According to DFT (r2SCAN), a (151)-oriented orthorhombic Sr₇In₃N₂ surface (space group No. 65) has a workfunction of 2.96 eV.